Relaxed structures from a DFT study of Mo at the (11-21)[1-100] symmetric tilt grain boundary in hcp Ru

They can include metastable forms and reference structures, such as a clean host or a free molecule. Learned potentials proposed many of the starting structures, and made any amorphous part.

A bicrystal and its third vector (MoRu159), relaxed in r2SCAN:
160
Lattice="9.3673 0 -0.0027 -4.6836 8.9433 0.0132 -0.0074 0.0342 25.8962" pbc="T T T"
Ru 2.412 2.533 0.043
Ru 7.096 2.531 0.044
Ru 0.072 7.004 0.045
Ru 4.756 7.004 0.045
Ru 1.007 0.46 0.726
Ru 5.689 0.459 0.727
Ru -1.336 4.931 0.726
Ru 3.348 4.931 0.727
Ru 0.157 2.923 1.306
Ru 4.84 2.922 1.307
Ru -2.186 7.394 1.304
Ru 2.499 7.393 1.307
Ru 3.355 0.883 1.952
Ru 8.04 0.883 1.952
Ru 1.014 5.355 1.954
Ru 5.699 5.355 1.952
Ru 2.516 3.308 2.611
Ru 7.2 3.309 2.608
Ru 0.175 7.781 2.61
Ru 4.858 7.781 2.608
Ru 0.969 1.294 3.244
Ru 5.655 1.294 3.243
Ru -1.372 5.767 3.242
Ru 3.312 5.765 3.242
Ru 0.191 3.739 3.891
Ru 4.875 3.74 3.89
Ru -2.15 8.212 3.894
Ru 2.534 8.211 3.888
Ru 3.316 1.709 4.541
Ru 7.997 1.709 4.542
Ru 0.974 6.179 4.543
Ru 5.656 6.18 4.544
Ru -2.152 4.15 5.193
Ru 2.532 4.15 5.188
Ru -4.495 8.622 5.192
Ru 0.189 8.622 5.188
Ru 0.975 2.117 5.834
Ru 5.658 2.119 5.834
Ru -1.366 6.586 5.83
Ru 3.317 6.59 5.831
Ru 2.531 0.079 6.46
Ru 7.212 0.08 6.465
Ru 0.187 4.553 6.468
Ru 4.871 4.555 6.468
Ru 3.315 2.522 7.11
Ru 7.999 2.52 7.108
Ru 0.973 6.989 7.11
Ru 5.656 6.993 7.106
Ru 0.189 0.492 7.758
Ru 4.876 0.49 7.756
Ru -2.151 4.959 7.756
Ru 2.53 4.962 7.761
Ru 0.974 2.93 8.412
Ru 5.653 2.934 8.403
Ru -1.371 7.403 8.404
Ru 3.311 7.402 8.406
Ru 2.531 0.898 9.05
Ru 7.212 0.895 9.056
Ru 0.196 5.375 9.052
Ru 4.878 5.384 9.053
Ru -1.355 3.358 9.696
Ru 3.327 3.352 9.705
Ru -3.7 7.832 9.689
Ru 0.977 7.82 9.693
Ru 0.158 1.314 10.334
Ru 4.869 1.318 10.327
Ru -2.197 5.79 10.337
Ru 2.496 5.782 10.346
Ru 0.994 3.742 10.999
Ru 5.689 3.734 11.001
Ru -1.339 8.223 10.988
Ru 3.343 8.216 11.001
Mo 2.485 1.736 11.625
Ru 7.185 1.736 11.592
Ru 0.154 6.207 11.585
Ru 4.869 6.227 11.563
Ru -1.295 4.175 12.241
Ru 1.052 8.64 12.232
Ru 3.448 4.223 12.262
Ru -3.636 8.64 12.258
Ru -0.097 1.991 13.005
Ru 4.642 1.99 12.959
Ru -2.398 6.456 12.978
Ru 2.247 6.46 13.001
Ru 1.324 4.065 13.666
Ru 5.984 4.089 13.673
Ru -1.03 8.554 13.666
Ru 3.633 8.551 13.675
Ru 2.158 1.611 14.284
Ru 6.859 1.627 14.283
Ru -0.162 6.09 14.261
Ru 4.501 6.091 14.26
Ru 3.655 3.647 14.895
Ru -1.019 3.657 14.909
Ru -3.373 8.117 14.901
Ru 1.311 8.125 14.909
Ru -0.184 1.228 15.553
Ru 4.496 1.225 15.558
Ru -2.533 5.698 15.56
Ru 2.155 5.697 15.557
Ru 1.351 3.25 16.198
Ru 6.037 3.246 16.198
Ru -0.991 7.716 16.192
Ru 3.695 7.717 16.194
Ru 2.133 0.795 16.848
Ru 6.815 0.798 16.848
Ru -0.209 5.271 16.842
Ru 4.474 5.266 16.836
Ru -0.989 2.829 17.493
Ru 3.694 2.828 17.496
Ru -3.334 7.298 17.496
Ru 1.353 7.298 17.493
Ru 4.478 0.386 18.14
Ru 9.159 0.385 18.142
Ru 2.135 4.857 18.144
Ru 6.818 4.859 18.139
Ru 1.349 2.419 18.786
Ru 6.033 2.42 18.785
Ru -0.992 6.892 18.783
Ru 3.691 6.89 18.784
Ru -0.204 4.454 19.419
Ru 4.48 4.454 19.419
Ru -2.546 8.926 19.431
Ru 2.138 8.926 19.434
Ru -0.991 2.017 20.06
Ru 3.693 2.016 20.058
Ru -3.332 6.488 20.059
Ru 1.351 6.488 20.059
Ru 2.134 4.047 20.706
Ru 6.818 4.047 20.706
Ru -0.208 8.519 20.706
Ru 4.476 8.518 20.706
Ru 1.354 1.606 21.359
Ru 6.037 1.605 21.359
Ru -0.989 6.077 21.358
Ru 3.694 6.078 21.358
Ru -0.211 3.633 22.009
Ru 4.473 3.633 22.007
Ru -2.553 8.104 22.008
Ru 2.131 8.105 22.008
Ru 3.682 1.176 22.643
Ru 8.365 1.176 22.643
Ru 1.34 5.647 22.642
Ru 6.024 5.648 22.642
Ru 2.174 3.217 23.294
Ru 6.857 3.217 23.294
Ru -0.168 7.688 23.294
Ru 4.515 7.688 23.294
Ru 1.316 0.789 23.948
Ru 6 0.791 23.949
Ru -1.026 5.261 23.949
Ru 3.657 5.262 23.948
Ru -0.18 2.798 24.53
Ru 4.503 2.798 24.528
Ru -2.522 7.269 24.529
Ru 2.161 7.269 24.528
Ru 3.591 0.381 25.194
Ru 8.275 0.381 25.193
Ru 1.251 4.853 25.193
Ru 5.933 4.853 25.193
